Nb2Sn3Pb (Fdd2) was studied in DFT-PBEsol, where its density of states within about 0.4 eV of the Fermi level equals 0.539 states/eV per atom. V2TiReS8 (Pmm2) was studied in PBEsol+SOC, where its density of states within about 0.4 eV of the Fermi level equals 0.309 states/eV per atom, its largest spin moment on one atom equals 0.766 μB and its largest orbital moment on one atom, in size equals 0.002 μB. Within DFT-HSE06, Cu9In2Ge (P4/mmm) (+2% biaxial strain in the (110) plane, other dimensions held) is found to have a density of states within about 0.4 eV of the Fermi level of 0.267 states/eV per atom, an energy relative to the unstrained cell of 8.628 meV/atom and a mean in-plane stress, positive in tension of 4.680 GPa. Within r2SCAN+SOC, HfRhP (Pnma) (-1.5% biaxial strain in the (001) plane) is found to have a density of states within about 0.4 eV of the Fermi level of 0.188 states/eV per atom, an energy relative to the unstrained cell of 8.452 meV/atom and a mean in-plane stress, positive in tension of -6.156 GPa.